Computed values

1. solid Co(C15H23Si2)2 (C15H23Si2 has SMILES C[Si](C)(C)c1cc([Si](C)(C)C)[c-]2ccccc12), molecular solid, space group: P21/c, formula units per primitive cell: 4: rev-vdW-DF2 (remark: this method missed its lab check on differences between like compounds; this functional's sublimation energies depend on the pseudopotentials) magnitude of the static lattice energy (vibrations neglected) 160.3 kJ mol⁻¹, approximate solid-to-gas enthalpy change at 298 K (static energy change − 2RT) 155.3 kJ mol⁻¹, energy required to separate the crystal into isolated molecules frozen at their crystal geometry 168.1 kJ mol⁻¹, molecular relaxation energy (gas-phase minimum minus isolated molecule at its crystal geometry) -7.8 kJ mol⁻¹